Computed values

formula  space group  method  result
monoclinic Sc8IrSn2  C2/m, no. 12  r2SCAN  3d orbital population per Sc atom (occupied states) 1.9; barycentre of the filled part of the Sc 3d band referenced to the Fermi energy -1.48 eV; 5d orbital population per Ir atom (occupied states) 8.1; barycentre of the filled part of the Ir 5d band referenced to the Fermi energy -3.27 eV; 5s orbital population per Sn atom (occupied states) 1.4; barycentre of the filled part of the Sn 5s band referenced to the Fermi energy -7.99 eV
trigonal BiTiS2  P3m1, no. 156  r2SCAN+rVV10  6s orbital population per Bi atom (occupied states) 1.9; barycentre of the filled part of the Bi 6s band referenced to the Fermi energy -11.00 eV; 6p orbital population per Bi atom (occupied states) 2.8; 3d orbital population per Ti atom (occupied states) 2.8; barycentre of the filled part of the Ti 3d band referenced to the Fermi energy -3.21 eV; 3p orbital population per S atom (occupied states) 4.6
Cs2Th(BO3)2  R-3m  r2SCAN  5p orbital population per Cs atom (occupied states) 5.9; barycentre of the filled part of the Cs 5p band referenced to the valence band edge Ev -7.04 eV; 6d orbital population per Th atom (occupied states) 1.5; barycentre of the filled part of the Th 6d band referenced to the valence band edge Ev -3.46 eV; 5f orbital population per Th atom (occupied states) 0.6; barycentre of the filled part of the Th 5f band referenced to the valence band edge Ev -2.22 eV
cubic V3Co3Ga2  Pn-3m, no. 224  r2SCAN  3d orbital population per V atom (occupied states) 4.0; barycentre of the filled part of the V 3d band referenced to the Fermi energy -2.10 eV; 3d orbital population per Co atom (occupied states) 7.9; barycentre of the filled part of the Co 3d band referenced to the Fermi energy -2.26 eV; 4s orbital population per Ga atom (occupied states) 1.2; barycentre of the filled part of the Ga 4s band referenced to the Fermi energy -7.83 eV